{"formula": "C15 Laves phase BaRh₂", "case": "wavelength: 633, thickness: 10", "xc": "DFT-PBEsol", "chroma": 16, "fraction of incident solar radiation absorbed by a flat surface [%]": 39, "visible light transmittance of a film 10 nm thick [%]": 27, "hyperbolic bandwidth [eV]": 0.00, "reflectance contrast between polarisations at 633 nm [points]": 0, "volume-normalized absorption cross-section of a small spherical particle in water, averaged over λ = 400–700 nm [μm² per μm³]": 16.8}
{"formula": "Y2TlGe2", "sg": "P4/mbm", "case": "wavelength: 390, thickness: 10", "xc": "DFT (r2SCAN)", "chroma": 4, "fraction of incident solar radiation absorbed by a flat surface [%]": 43, "VLT of a 10 nm film [%]": 22, "hyperbolic bandwidth [eV]": 0.00}
{"formula": "CsRh₂As₂", "sg": "I4/mmm", "case": "wavelength: 633, thickness: 10", "xc": "r2SCAN+rVV10", "chroma": 5, "fraction of incident solar radiation absorbed by a flat surface [%]": 62, "visible light transmittance of a film 10 nm thick [%]": 34, "hyperbolic bandwidth [eV]": 0.08, "reflectance contrast between polarisations at 633 nm [points]": 7}
{"formula": "Li₂Mg₂In", "sg": "R3̄m", "case": "wavelength: 300, thickness: 10", "xc": "DFT (r2SCAN)", "chroma": 2, "fraction of incident solar radiation absorbed by a flat surface [%]": 28, "visible light transmittance of a film 10 nm thick [%]": 16, "hyperbolic bandwidth [eV]": 0.00, "reflectance contrast between polarisations at 300 nm [points]": 1}
{"formula": "YMg₃Au₄", "sg": "Im3̄m", "case": "wavelength: 633, thickness: 10", "xc": "DFT-PBE", "chroma": 13, "fraction of incident solar radiation absorbed by a flat surface [%]": 20, "visible light transmittance of a film 10 nm thick [%]": 46, "hyperbolic bandwidth [eV]": 0.00, "reflectance contrast between polarisations at 633 nm [points]": 0}
{"formula": "ZnSi₅P₄", "sg": "I4/m", "case": "wavelength: 532, thickness: 10", "xc": "DFT-PBEsol", "chroma": 3, "fraction of incident solar radiation absorbed by a flat surface [%]": 26, "visible light transmittance of a film 10 nm thick [%]": 7, "hyperbolic bandwidth [eV]": 0.00, "reflectance contrast between polarisations at 532 nm [points]": 1}
{"formula": "PdGaAl", "sg": "Pnma", "case": "wavelength: 633, thickness: 10", "xc": "DFT-PBEsol", "chroma": 22, "fraction of incident solar radiation absorbed by a flat surface [%]": 21, "visible light transmittance of a film 10 nm thick [%]": 49, "hyperbolic bandwidth [eV]": 0.00, "reflectance contrast between polarisations at 633 nm [points]": 2}
{"formula": "PtAlSi", "sg": "F4̄3m", "case": "wavelength: 633, thickness: 10", "xc": "DFT-PBEsol", "chroma": 19, "fraction of incident solar radiation absorbed by a flat surface [%]": 35, "VLT of a 10 nm film [%]": 62, "hyperbolic bandwidth [eV]": 0.00}
{"formula": "LuMgPd2", "sg": "P4/mmm", "case": "wavelength: 633, thickness: 10", "xc": "DFT-PBEsol", "chroma": 8, "fraction of incident solar radiation absorbed by a flat surface [%]": 34, "visible light transmittance of a film 10 nm thick [%]": 40, "hyperbolic bandwidth [eV]": 0.00, "reflectance contrast between polarisations at 633 nm [points]": 26, "volume-normalized absorption cross-section of a small spherical particle in water, averaged over λ = 400–700 nm [μm² per μm³]": 29.5}
{"formula": "SrInAl", "sg": "Pnma", "case": "wavelength: 300, thickness: 10", "xc": "DFT-PBE", "chroma": 4, "fraction of incident solar radiation absorbed by a flat surface [%]": 38, "visible light transmittance of a film 10 nm thick [%]": 16, "hyperbolic bandwidth [eV]": 0.00, "reflectance contrast between polarisations at 300 nm [points]": 11}
{"formula": "CaZrPt", "sg": "F4̄3m", "case": "wavelength: 633, thickness: 10", "xc": "DFT-PBEsol", "chroma": 23, "fraction of incident solar radiation absorbed by a flat surface [%]": 46, "VLT of a 10 nm film [%]": 43, "hyperbolic bandwidth [eV]": 0.00}
{"formula": "KSr₂Cu₂I₂", "sg": "P6̄m2", "case": "wavelength: 633, thickness: 10", "xc": "DFT (r2SCAN)", "chroma": 23, "fraction of incident solar radiation absorbed by a flat surface [%]": 63, "VLT of a 10 nm film [%]": 64, "hyperbolic bandwidth [eV]": 0.65}
{"formula": "L12 Cu3Al", "sg": "Pm-3m", "case": "wavelength: 800, thickness: 10", "xc": "DFT-PBEsol", "chroma": 9, "fraction of incident solar radiation absorbed by a flat surface [%]": 23, "visible light transmittance of a film 10 nm thick [%]": 40, "hyperbolic bandwidth [eV]": 0.00, "reflectance contrast between polarisations at 800 nm [points]": 0}
{"formula": "AcGeTe₄", "sg": "Pmn2₁", "case": "wavelength: 633, thickness: 10", "xc": "r2SCAN+D4", "chroma": 5, "fraction of incident solar radiation absorbed by a flat surface [%]": 52, "VLT of a 10 nm film [%]": 43, "hyperbolic bandwidth [eV]": 1.28}
{"formula": "Pd₄ZnAl₃", "sg": "Im3̄m", "case": "wavelength: 633, thickness: 10", "xc": "DFT-PBEsol", "chroma": 40, "fraction of incident solar radiation absorbed by a flat surface [%]": 26, "visible light transmittance of a film 10 nm thick [%]": 67, "hyperbolic bandwidth [eV]": 0.00, "reflectance contrast between polarisations at 633 nm [points]": 0}
{"formula": "Ca₂Zr₂S₅", "sg": "P3̄m1", "case": "wavelength: 633, thickness: 10", "xc": "DFT-PBE", "chroma": 18, "fraction of incident solar radiation absorbed by a flat surface [%]": 67, "VLT of a 10 nm film [%]": 78, "hyperbolic bandwidth [eV]": 0.65}
{"formula": "HfVSb", "sg": "I4/mmm", "case": "wavelength: 480, thickness: 10", "xc": "DFT (r2SCAN)", "chroma": 6, "fraction of incident solar radiation absorbed by a flat surface [%]": 47, "VLT of a 10 nm film [%]": 26, "hyperbolic bandwidth [eV]": 0.00}
{"formula": "BaAl₃Sn", "sg": "I4mm", "case": "wavelength: 633, thickness: 10", "xc": "DFT-PBEsol", "chroma": 1, "fraction of incident solar radiation absorbed by a flat surface [%]": 37, "visible light transmittance of a film 10 nm thick [%]": 15, "hyperbolic bandwidth [eV]": 0.00, "reflectance contrast between polarisations at 633 nm [points]": 0}
{"formula": "PtCu3Ga8", "sg": "P4/mmm", "case": "wavelength: 532, thickness: 10", "xc": "DFT (r2SCAN)", "chroma": 3, "fraction of incident solar radiation absorbed by a flat surface [%]": 34, "visible light transmittance of a film 10 nm thick [%]": 23, "hyperbolic bandwidth [eV]": 0.00, "reflectance contrast between polarisations at 532 nm [points]": 3}
{"formula": "TiV₂C", "sg": "I4/mmm", "case": "wavelength: 450, thickness: 10", "xc": "DFT-PBE", "chroma": 10, "fraction of incident solar radiation absorbed by a flat surface [%]": 47, "visible light transmittance of a film 10 nm thick [%]": 21, "hyperbolic bandwidth [eV]": 0.00, "reflectance contrast between polarisations at 450 nm [points]": 8}
{"formula": "Li3AlGe", "sg": "R3m", "case": "wavelength: 200, thickness: 10", "xc": "DFT (r2SCAN)", "chroma": 3, "fraction of incident solar radiation absorbed by a flat surface [%]": 49, "VLT of a 10 nm film [%]": 18, "hyperbolic bandwidth [eV]": 0.00}
{"formula": "SrGa₂Al₂", "sg": "I4/mmm", "case": "wavelength: 633, thickness: 10", "xc": "r2SCAN+rVV10", "chroma": 5, "fraction of incident solar radiation absorbed by a flat surface [%]": 42, "visible light transmittance of a film 10 nm thick [%]": 13, "hyperbolic bandwidth [eV]": 0.09, "reflectance contrast between polarisations at 633 nm [points]": 8}
{"formula": "LuRh₇", "sg": "Fm3̄m", "case": "wavelength: 633, thickness: 10", "xc": "DFT-PBEsol", "chroma": 4, "fraction of incident solar radiation absorbed by a flat surface [%]": 20, "VLT of a 10 nm film [%]": 16, "hyperbolic bandwidth [eV]": 0.00}
{"formula": "Hg2Cd", "sg": "P6/mmm", "case": "wavelength: 708, thickness: 10", "xc": "DFT (r2SCAN)", "chroma": 6, "fraction of incident solar radiation absorbed by a flat surface [%]": 27, "VLT of a 10 nm film [%]": 15, "hyperbolic bandwidth [eV]": 0.00}